When the band of the O-H stretch of hydrogen-bonded OH bonded to Si (mixed with the O-H stretch of weakly hydrogen-bonded OH bonded to Si; the higher in wavenumber of 2 such; one mode per cell) at the reacting site before the step O-H* + O-Si(nPr)Cl2* → (O)2Si(nPr)Cl* + HCl (earlier: Si(nPr)Cl3 binds at O-H and loses Cl as HCl) on amorphous SiO2 surface model (OH coverage = 4.1 nm⁻²) (1.5 nm² surface cell) is calculated with r2SCAN+rVV10 (remark: one small patch, and a learned potential made the glass), the bond length averaged over the stretching bonds is 0.966 Å, the Cartesian interatomic force constant along the bond is 47.4 eV/Å² and the H-bond length d(H···O) is 2.16 Å.